r2SCAN meta-GGA run on CaZnGa [Pnma] finished: quadrupole coupling size (Zn) = 11.5 MHz, highest NQR line (Zn) = 3.42 MHz, field gradient Vzz (Ga) = 6.38 ×10²¹ V/m², field gradient's asymmetry (Ga) = 0.04, quadrupole coupling size (Ga) = 26.4 MHz, highest NQR line (Ga) = 13.2 MHz
r2SCAN meta-GGA run on monoclinic KLaO3Rh [C2/m] finished: net moment = 0.0 μB/atom
r2SCAN meta-GGA run on RuRhPt [Pmmn] finished: volume = 14 Å³/atom
r2SCAN meta-GGA run on Ca2HfTiAs4 [P2/m] finished: unscreened plasma energy of free electrons = 2.13 eV, least unscreened plasma energy over polarisations = 1.83 eV, lowest plasmon = 16.83 eV, sunlight absorbed by an opaque piece = 58 %, daylight through a 10 nm film = 45 %, width of hyperbolic range = 0.00 eV